Simulation summary

Task: estimate the DFT-r2SCAN result for ScPt2Zn4 (space group P42/mnm, tetragonal).
Answer: mean Bader atomic volume of scandium 11.8 Å³, mean Bader atomic volume of platinum 24.6 Å³ and mean Bader atomic volume of zinc 12.6 Å³

Task: estimate the DFT-r2SCAN result for V5W5Mo2 (space group C2/m, monoclinic).
Answer: mean Bader atomic volume of vanadium 10.8 Å³, mean Bader atomic volume of tungsten 18.1 Å³ and mean Bader atomic volume of molybdenum 16.2 Å³

Task: estimate the r2SCAN+rVV10 result for RbICl4 (space group I4/mcm, tetragonal).
Answer: mean Bader atomic volume of rubidium 26.5 Å³, mean Bader atomic volume of iodine 28.0 Å³ and mean Bader atomic volume of chlorine 33.5 Å³

Q: What does DFT-r2SCAN give for Ca4RhN (space group C2/c, monoclinic)?
A: The mean Bader atomic volume of calcium is 17.1 Å³, the mean Bader atomic volume of rhodium is 53.3 Å³ and the mean Bader atomic volume of nitrogen is 23.6 Å³.

Q: What does r2SCAN+rVV10 give for ZnInSbF6 (space group P3, trigonal)?
A: The mean Bader atomic volume of zinc is 9.1 Å³, the mean Bader atomic volume of indium is 27.0 Å³, the mean Bader atomic volume of antimony is 18.5 Å³ and the mean Bader atomic volume of fluorine is 15.0 Å³.

Task: estimate the r2SCAN+rVV10 result for BaSrAuAs (space group F-43m, cubic).
Answer: mean Bader atomic volume of barium 25.9 Å³, mean Bader atomic volume of strontium 19.9 Å³, mean Bader atomic volume of gold 33.7 Å³ and mean Bader atomic volume of arsenic 37.0 Å³

Q: What does DFT-r2SCAN give for In2AlP3 (space group I-4m2, tetragonal)?
A: The mean Bader atomic volume of indium is 21.0 Å³, the mean Bader atomic volume of aluminum is 6.8 Å³ and the mean Bader atomic volume of phosphorus is 31.4 Å³.

Task: estimate the DFT-r2SCAN result for Ru3Rh (space group P63/mmc).
Answer: mean Bader atomic volume of ruthenium 13.5 Å³ and mean Bader atomic volume of rhodium 13.7 Å³